Computed values

rev-vdW-DF2//r2SCAN+rVV10 gives the etch step (*O)SiF3 + HCl(g) → *OH + SiClF3(g) (HCl breaking the last Si-O back bond; once the site has reacted with 2 HF) on a-SiO2 (4.1 F/nm²) (Si site, reactant r(Si-F) = 1.56, 1.57, 1.57 Å and r(Si-O) = 1.60 Å, rupture of the 1.60 Å bond, A_cell = 1.45 nm²) (remark: not checked against measurements; one patch of a glass that a learned potential made; one site of one small amorphous model; the surface is metastable, as it has a lower form) an adsorption energy E_ads before reaction (negative = exothermic) of -0.21 eV, a reaction energy ΔE_r (free reactants → free products) of 0.39 eV, a ΔE (separated reactants → adsorbed products) of 0.13 eV and a desorption energy E_des of the volatile product of 0.27 eV. rev-vdW-DF2//r2SCAN+rVV10 predicts that the reaction PCl3(g) → PCl2* + Cl* (dissociative adsorption) at the two atoms of one dimer (bare Ge and bare Ge) on otherwise H-covered Ge(001) with a (2×1) reconstruction (surface supercell of 2.56 nm²) (remark: not checked against measurements) has an E_ads before reaction (negative = bound) of -0.70 eV and an E_rxn (product vs. separated reactants) of -1.95 eV. HSE06-D3(BJ)//r2SCAN+rVV10 with a ωB97M-V cluster correction predicts that the etch step (*Si)3Si(OCH3) + H2O(g) → (*Si)2Si(OCH3)(OH) + *SiH (H2O breaking the Si-Si back bond) on H-terminated Si(111) (one H per surface Si atom) (in-plane cell area of 1.15 nm²) (remark: not checked against measurements) has an adsorption energy E_ads before reaction (negative = exothermic) of -0.25 eV and an energy of reaction (infinitely separated reactants to product) of -0.12 eV. RPBE//r2SCAN+rVV10 predicts that the reaction Al-N-H* + AlMe3 → Al-N-AlMe2* + CH4 (next cycle's ligand exchange; following N-H* + AlMe3 → N-AlMe2* + CH4 and then N-AlMe2* + NH3 → N-AlMe(NH2)* + CH4 and then N-AlMe(NH2)* + NH3 → N-Al(NH2)2* + CH4; the grafted Al is bonded to one N and two NH2 of the surface) on β-phase Si3N4(0001) at coverages of 6.0 NH2 nm⁻² and 6.0 NH nm⁻² (simulation cell of area 1.50 nm²) (remark: not checked against measurements) has an adsorption energy E_ads of the reactant (negative = exothermic) of -0.85 eV.